Computed values

LDA gives the neutral Te vacancy in Ti₅Te₄ [I4/m, No. 87] (27-atom host supercell) an electronic DOS in a window of about ±0.4 eV centered on the Fermi energy of 0.986 states/eV per atom. rSCAN gives Ni3Ag [Pm-3m] an electronic DOS in a window of about ±0.4 eV centered on the Fermi energy of 1.062 states/eV per atom, a spin polarization P close to the Fermi level of -69.07 % and a maximum site-projected spin moment of 0.565 μB. r2SCAN gives In substituting for Ge in Ti3VSi2Ge2 [Pmmm] (1 in 8) an electronic DOS in a window of about ±0.4 eV centered on the Fermi energy of 0.606 states/eV per atom. PBE gives the neutral Ir vacancy in C15 ScIr₂ (24-atom host supercell) an electronic DOS in a window of about ±0.4 eV centered on the Fermi energy of 0.777 states/eV per atom. AM05 gives Ni₆AlSb [Pmm2, No. 25] an electronic DOS in a window of about ±0.4 eV centered on the Fermi energy of 0.763 states/eV per atom. PBE predicts that a neutral Pd-on-Ir antisite in IrPdGe [P4/nmm] (24-atom cell) has an electronic DOS in a window of about ±0.4 eV centered on the Fermi energy of 0.584 states/eV per atom. PW91 gives SrSi6 [Cmcm] an electronic DOS in a window of about ±0.4 eV centered on the Fermi energy of 0.281 states/eV per atom. r2SCAN predicts that WTi₄C₅ [R3̄m, No. 166] has an electronic DOS in a window of about ±0.4 eV centered on the Fermi energy of 0.226 states/eV per atom.